DFT results

DFT (r2SCAN) predicts that Ag10LaZn2 (space group Fmmm) has an interband ε2 at 3 eV of 5.2 and an interband ε2 at 5 eV of 4.8.
DFT (r2SCAN) gives CoH4Mg2 (space group Cmcm) a mean atomic volume of 9.2 A^3/atom.
r2SCAN+U predicts that double perovskite barium nickel tungstate has a number of 2p electrons per oxygen atom in filled states of 5.1 and a VBM-referenced center of mass of the occupied O 2p partial DOS of -1.96 eV.
r2SCAN+rVV10 gives As4BaIn2Sr2 (space group C2/m) a G of 22.5 GPa, an elastic modulus of 57.0 GPa, a Poisson's ratio ν of 0.27, a ρ_calc of 5.35 g/cm^3, a bulk modulus of elasticity of 40.4 GPa and an elastic anisotropy index Aᵁ of 0.81.